[HSE06] HfO2 in Pca21, vacancy of Hf next to a vacancy of O, charge -1, spin 1/2, on the O site with 3 Hf at a mean 2.10 Å, about C1 symmetry, nucleus: Hf with 7 O at 2.03 to 2.25 Å, 2.08 Å from the atom with the most spin (remark: this charge is never the stable one; the electron may be partly the host's own; the isotropic part lacks core polarization): hafnium-177 hyperfine interaction tensor eigenvalue closest to zero = -21.3 MHz, intermediate-magnitude principal value of the ¹⁷⁷Hf hyperfine tensor = -22.6 MHz, ¹⁷⁷Hf A-tensor eigenvalue of largest magnitude = -23.3 MHz